Calculated properties

Q: What does r²SCAN give for the (11-20) surface of Ti4C3Bi (R-3m) (6.3 Å film)?
A: The density of states within about 0.2 eV of the Fermi level is 0.646 states/eV per atom.

Q: What does HSE12s give for a (0 0 1)-oriented surface of ZrGa2Al3 intermetallic (C2/c) (film thickness 7.8 Å)?
A: The density of states within about 0.2 eV of the Fermi level is 0.272 states/eV per atom.

Task: estimate the BEEF-vdW result for a (10-10)-oriented surface of ScPd2In2 intermetallic (P-3m1) (film thickness 11.8 Å).
Answer: density of states within about 0.2 eV of the Fermi level 0.597 states/eV per atom

Q: What does GGA-PBEsol give for a (1 1 0)-oriented surface of Mg3La4Y intermetallic (P4/mmm) (film thickness 13.6 Å)?
A: The density of states within about 0.2 eV of the Fermi level is 1.347 states/eV per atom.